DFT results

With r2SCAN, we obtain for GaInMg [Amm2, No. 38] a number of electrons in occupied 4p states per Ga atom of 2.3 and a band center ε_4p − E_F of occupied Ga states of -3.28 eV.
With r2SCAN, we obtain for InNiScZn [F-43m, No. 216] a number of electrons in occupied 5s states per In atom of 1.3, a band center ε_5s − E_F of occupied In states of -6.63 eV, a number of electrons in occupied 5p states per In atom of 3.0 and a band center ε_5p − E_F of occupied In states of -3.14 eV.
With r2SCAN, we obtain for Ag3Ca4Sn [Pmm2, No. 25] a number of electrons in occupied 4d states per Ag atom of 9.9, a band center ε_4d − E_F of occupied Ag states of -5.02 eV, a number of electrons in occupied 5s states per Sn atom of 1.7, a band center ε_5s − E_F of occupied Sn states of -7.25 eV, a number of electrons in occupied 5p states per Sn atom of 4.0 and a band center ε_5p − E_F of occupied Sn states of -1.80 eV.
Calculations on MoSSb2 [C2/m, No. 12] with r2SCAN yield a number of electrons in occupied 4d states per Mo atom of 5.3, a band center ε_4d − E_F of occupied Mo states of -3.27 eV, a number of electrons in occupied 5s states per Sb atom of 1.7, a band center ε_5s − E_F of occupied Sb states of -9.53 eV, a number of electrons in occupied 5p states per Sb atom of 3.2 and a band center ε_5p − E_F of occupied Sb states of -3.27 eV.
With r2SCAN, we obtain for CaMg6Y [Amm2, No. 38] a number of electrons in occupied 4d states per Y atom of 2.9 and a band center ε_4d − E_F of occupied Y states of -1.13 eV.
With r2SCAN+U, we obtain for FO7U3 [Amm2, No. 38] a number of electrons in occupied 6d states per U atom of 1.5, a DOS-weighted average of E − E_VBM over occupied U 6d states of -4.11 eV, a number of electrons in occupied 5f states per U atom of 2.5, a DOS-weighted average of E − E_VBM over occupied U 5f states of -1.77 eV, a number of electrons in occupied 2p states per O atom of 4.5 and a DOS-weighted average of E − E_VBM over occupied O 2p states of -3.03 eV.
With r2SCAN, we obtain for scolecite (CaAl2Si3O10·3H2O) a number of electrons in occupied 2p states per O atom of 5.2 and a DOS-weighted average of E − E_VBM over occupied O 2p states of -2.42 eV.
With r2SCAN, we obtain for Ba2Pd3Sr2 [C2/m, No. 12] a number of electrons in occupied 5p states per Ba atom of 6.0, a band center ε_5p − E_F of occupied Ba states of -13.91 eV, a number of electrons in occupied 4d states per Pd atom of 9.7 and a band center ε_4d − E_F of occupied Pd states of -2.59 eV.
Calculations on Ba2Eu3Si7 [P-62m] with r2SCAN yield a number of electrons in occupied 5p states per Ba atom of 5.9, a band center ε_5p − E_F of occupied Ba states of -13.72 eV, a number of electrons in occupied 5d states per Eu atom of 1.9, a band center ε_5d − E_F of occupied Eu states of -2.93 eV, a number of electrons in occupied 4f states per Eu atom of 6.8 and a band center ε_4f − E_F of occupied Eu states of -0.41 eV.
Calculations on BeSb2Ti6 [P-62m, No. 189] with r2SCAN yield a number of electrons in occupied 3d states per Ti atom of 2.9, a band center ε_3d − E_F of occupied Ti states of -1.28 eV, a number of electrons in occupied 5s states per Sb atom of 1.5, a band center ε_5s − E_F of occupied Sb states of -10.39 eV, a number of electrons in occupied 5p states per Sb atom of 3.8 and a band center ε_5p − E_F of occupied Sb states of -3.74 eV.
Calculations on In3La2Ru2 [P-1, No. 2] with r2SCAN yield a number of electrons in occupied 5d states per La atom of 2.2, a band center ε_5d − E_F of occupied La states of -2.45 eV, a number of electrons in occupied 4f states per La atom of 0.3, a band center ε_4f − E_F of occupied La states of -1.62 eV, a number of electrons in occupied 4d states per Ru atom of 7.4 and a band center ε_4d − E_F of occupied Ru states of -1.97 eV.
Calculations on AlGaZr [P-6m2, No. 187] with r2SCAN yield a number of electrons in occupied 4d states per Zr atom of 3.2, a band center ε_4d − E_F of occupied Zr states of -2.17 eV, a number of electrons in occupied 4s states per Ga atom of 0.9, a band center ε_4s − E_F of occupied Ga states of -7.96 eV, a number of electrons in occupied 4p states per Ga atom of 2.4 and a band center ε_4p − E_F of occupied Ga states of -3.49 eV.
With r2SCAN, we obtain for Au3Ga4PtSr2 [P-4m2, No. 115] a number of electrons in occupied 5d states per Pt atom of 9.1, a band center ε_5d − E_F of occupied Pt states of -3.23 eV, a number of electrons in occupied 5d states per Au atom of 9.6, a band center ε_5d − E_F of occupied Au states of -5.17 eV, a number of electrons in occupied 4s states per Ga atom of 1.4 and a band center ε_4s − E_F of occupied Ga states of -6.42 eV.
Calculations on AuGaSn [F-43m, No. 216] with r2SCAN yield a number of electrons in occupied 5d states per Au atom of 9.5, a band center ε_5d − E_F of occupied Au states of -5.66 eV, a number of electrons in occupied 4s states per Ga atom of 1.4, a band center ε_4s − E_F of occupied Ga states of -5.95 eV, a number of electrons in occupied 4p states per Ga atom of 2.0 and a band center ε_4p − E_F of occupied Ga states of -4.05 eV.
Calculations on Al8La3Ti [R3m, No. 160] with r2SCAN yield a number of electrons in occupied 3p states per Al atom of 2.1 and a band center ε_3p − E_F of occupied Al states of -3.08 eV.
Calculations on Ag2Au6Zn3 [C2/m, No. 12] with r2SCAN yield a number of electrons in occupied 4d states per Ag atom of 9.9, a band center ε_4d − E_F of occupied Ag states of -4.92 eV, a number of electrons in occupied 5d states per Au atom of 9.8, a band center ε_5d − E_F of occupied Au states of -4.68 eV, a number of electrons in occupied 3d states per Zn atom of 10 and a band center ε_3d − E_F of occupied Zn states of -7.74 eV.
With r2SCAN, we obtain for AlS5Sr2Ti [Cmc2_1, No. 36] a number of electrons in occupied 3p states per Al atom of 1.6, a number of electrons in occupied 3d states per Ti atom of 2.6, a DOS-weighted average of E − E_VBM over occupied Ti 3d states of -2.48 eV, a number of electrons in occupied 3p states per S atom of 5.0 and a DOS-weighted average of E − E_VBM over occupied S 3p states of -3.47 eV.
With r2SCAN+U, we obtain for Ac2LiO6W [P2_1/c, No. 14] a number of electrons in occupied 6d states per Ac atom of 1.1, a DOS-weighted average of E − E_VBM over occupied Ac 6d states of -4.69 eV, a number of electrons in occupied 5f states per Ac atom of 0.4, a DOS-weighted average of E − E_VBM over occupied Ac 5f states of -4.12 eV, a number of electrons in occupied 5d states per W atom of 3.2 and a DOS-weighted average of E − E_VBM over occupied W 5d states of -5.29 eV.
Calculations on F7NpRb2 [C2/c, No. 15] with r2SCAN+U yield a number of electrons in occupied 4p states per Rb atom of 6.0, a DOS-weighted average of E − E_VBM over occupied Rb 4p states of -7.47 eV, a number of electrons in occupied 6d states per Np atom of 1.3, a DOS-weighted average of E − E_VBM over occupied Np 6d states of -3.62 eV, a number of electrons in occupied 5f states per Np atom of 3.3 and a DOS-weighted average of E − E_VBM over occupied Np 5f states of -1.53 eV.
With r2SCAN+rVV10, we obtain for Bi4Pd2Sr3 [C2/m, No. 12] a number of electrons in occupied 4d states per Pd atom of 9.5, a band center ε_4d − E_F of occupied Pd states of -2.87 eV, a number of electrons in occupied 6s states per Bi atom of 1.8, a band center ε_6s − E_F of occupied Bi states of -11.06 eV, a number of electrons in occupied 6p states per Bi atom of 3.9 and a band center ε_6p − E_F of occupied Bi states of -2.56 eV.
With r2SCAN, we obtain for LaN3V [P1, No. 1] a number of electrons in occupied 5d states per La atom of 1.3, a DOS-weighted average of E − E_VBM over occupied La 5d states of -3.32 eV, a number of electrons in occupied 4f states per La atom of 0.2, a DOS-weighted average of E − E_VBM over occupied La 4f states of -2.24 eV, a number of electrons in occupied 3d states per V atom of 3.2 and a DOS-weighted average of E − E_VBM over occupied V 3d states of -3.41 eV.
Calculations on Ru3V4W [Pmmm, No. 47] with r2SCAN yield a number of electrons in occupied 3d states per V atom of 3.8, a band center ε_3d − E_F of occupied V states of -2.66 eV, a number of electrons in occupied 5d states per W atom of 5.1, a band center ε_5d − E_F of occupied W states of -2.86 eV, a number of electrons in occupied 4d states per Ru atom of 7.3 and a band center ε_4d − E_F of occupied Ru states of -3.54 eV.
With r2SCAN, we obtain for NbO12Pa3Tl4 [Im-3m, No. 229] a number of electrons in occupied 6s states per Tl atom of 1.8, a DOS-weighted average of E − E_VBM over occupied Tl 6s states of -3.06 eV, a number of electrons in occupied 6p states per Tl atom of 0.5, a DOS-weighted average of E − E_VBM over occupied Tl 6p states of -3.09 eV, a number of electrons in occupied 6d states per Pa atom of 1.7 and a DOS-weighted average of E − E_VBM over occupied Pa 6d states of -4.19 eV.
With r2SCAN, we obtain for EuFK2O10Si4 [P2_1/m, No. 11] a number of electrons in occupied 3p states per K atom of 6.0, a DOS-weighted average of E − E_VBM over occupied K 3p states of -11.82 eV, a number of electrons in occupied 5d states per Eu atom of 1.1, a DOS-weighted average of E − E_VBM over occupied Eu 5d states of -3.27 eV, a number of electrons in occupied 4f states per Eu atom of 6.2 and a DOS-weighted average of E − E_VBM over occupied Eu 4f states of -0.68 eV.
With r2SCAN, we obtain for CrMn3N [Pmn2_1, No. 31] a number of electrons in occupied 3d states per Cr atom of 5.0, a band center ε_3d − E_F of occupied Cr states of -2.34 eV, a number of electrons in occupied 3d states per Mn atom of 5.5, a band center ε_3d − E_F of occupied Mn states of -3.29 eV, a number of electrons in occupied 2p states per N atom of 4.4 and a band center ε_2p − E_F of occupied N states of -6.09 eV.
With r2SCAN, we obtain for AgBiGe2O6 [C2/c, No. 15] a number of electrons in occupied 4s states per Ge atom of 0.5, a DOS-weighted average of E − E_VBM over occupied Ge 4s states of -8.21 eV, a number of electrons in occupied 4p states per Ge atom of 1.0, a DOS-weighted average of E − E_VBM over occupied Ge 4p states of -5.09 eV, a number of electrons in occupied 2p states per O atom of 5.0 and a DOS-weighted average of E − E_VBM over occupied O 2p states of -3.47 eV.
With r2SCAN, we obtain for LiPmSe2 [R-3m, No. 166] a number of electrons in occupied 5d states per Pm atom of 1.8, a number of electrons in occupied 4p states per Se atom of 4.8 and a DOS-weighted average of E − E_VBM over occupied Se 4p states of -1.78 eV.
Calculations on Ga5MnTi [P4/mmm, No. 123] with r2SCAN yield a number of electrons in occupied 4p states per Ga atom of 2.2 and a band center ε_4p − E_F of occupied Ga states of -4.27 eV.
Calculations on AlNiRuV [F-43m, No. 216] with r2SCAN yield a number of electrons in occupied 3d states per V atom of 3.8, a band center ε_3d − E_F of occupied V states of -2.29 eV, a number of electrons in occupied 3d states per Ni atom of 8.8, a band center ε_3d − E_F of occupied Ni states of -2.80 eV, a number of electrons in occupied 4d states per Ru atom of 7.5 and a band center ε_4d − E_F of occupied Ru states of -3.05 eV.
Calculations on La2Si3Zn5 [P4mm, No. 99] with r2SCAN yield a number of electrons in occupied 5d states per La atom of 2.6, a band center ε_5d − E_F of occupied La states of -3.03 eV, a number of electrons in occupied 4f states per La atom of 0.2, a band center ε_4f − E_F of occupied La states of -2.00 eV, a number of electrons in occupied 3d states per Zn atom of 9.9 and a band center ε_3d − E_F of occupied Zn states of -8.03 eV.
Calculations on HoPtBi [F-43m] with r2SCAN yield a number of electrons in occupied 5d states per Ho atom of 2.1, a band center ε_5d − E_F of occupied Ho states of -3.07 eV, a number of electrons in occupied 5d states per Pt atom of 9.0, a band center ε_5d − E_F of occupied Pt states of -3.87 eV, a number of electrons in occupied 6s states per Bi atom of 1.7 and a band center ε_6s − E_F of occupied Bi states of -11.84 eV.
Calculations on BaInSb [Pnma] with r2SCAN+rVV10 yield a number of electrons in occupied 5p states per Ba atom of 6.0, a band center ε_5p − E_F of occupied Ba states of -14.14 eV, a number of electrons in occupied 5s states per In atom of 1.2, a band center ε_5s − E_F of occupied In states of -6.06 eV, a number of electrons in occupied 5p states per In atom of 2.2 and a number of electrons in occupied 5s states per Sb atom of 1.7.